Crystal  Symmetry  System  experimental value  Theory  Remark  Formation enthalpy [eV per atom]
ZrNbAl  #129  -  -  DFT-r2SCAN  -  -0.34
TiZrTa2Ge2  I4mm  -  -  DFT-PBEsol  -  -0.59
VMoB3  Amm2  1 + 1 superlattice  -  RPA@r²SCAN  -  -0.59
antiperovskite Ba3SnO  #221  -  -  DFT-r2SCAN  -  -1.64
AlAs  #136  -  AlAs (F-43m): formation enthalpy -28 kcal/mol  DFT-r2SCAN  -  -0.56
WHfS4  #35  -  -  HSE06+D3(BJ)  doubtful: it includes the strain energy of another functional's geometry  -1.15
MoIrCo2  Ama2  -  -  DFT-PBEsol  -  -0.17
Sc2Ni8ZnAu  #115  2:2 superlattice  -  WC  doubtful: it includes the strain energy of another functional's geometry  -0.42
Mg3ZnSeSTe2  #25  1:1 superlattice  -  PET-MAD-S 1.6 (machine-learned potential)  -  -1.15
2H-NbS2  #194  -  NbS2 (phase not stated): formation enthalpy -356 kJ/mol (298.15 K)  rVV10  -  -1.17
chalcopyrite ZnSnAs2  I-42d  -  formation enthalpy -58.6 kJ/mol  DFT-r2SCAN  -  -0.27
monoclinic MgWO4  -  -  formation enthalpy -1516 kJ/mol, or -2.619 eV/atom (298 K)  DFT-HSE06  -  -2.45
Ag3Al  #59  -  -  rev-vdW-DF2  doubtful: it includes the strain energy of another functional's geometry  -0.08
CrWB8  #10  1:1 superlattice  -  PET-OMat-S (machine-learned potential)  -  -0.17
ThPbS3  P21/m  -  -  DFT-PBEsol  -  -1.41
CMo2  #164  -  CMo2 (phase not stated): formation enthalpy -10.9 kcal/mol, or -0.158 eV/atom (298 K)  RPA@r²SCAN  -  -0.08